- calcium chromate(VI) in I4_1/amd, (001) biaxial strain, ε = -0.75%: DFT-PBE unit cell dimension a 7.282 Å, c-axis lattice parameter 6.340 Å, calculated density 3.083 g/cc, average nearest-neighbor distance ⟨dNN⟩ 1.780 Å, distance from chromium to the closest atom in its first coordination shell 1.656 Å, largest Cr–ligand distance in the first coordination shell 1.656 Å; vs experimental value: unstrained CaCrO4 (chromatite, I41/amd): a = 7.242, c = 6.29 Å, density 3.142 g/cm³ (X-ray density from cell)
- As2 In4 P1 Sb1 in Cm: DFT-PBEsol lowest optical phonon frequency at Γ (imaginary shown as negative) 35.88 cm^-1
- Ag1 Re1 S4 in I4_1/amd: DFT-PBE orientationally averaged effective hole mass (harmonic average) 1.951 m_0
- indium monochloride in Cmcm, uniaxial ε_[010] = +2.4%, ε⊥ = 0: DFT-PBEsol E_strain 1.185 meV per atom, stress along the uniaxial loading direction (positive for tension) 0.638 GPa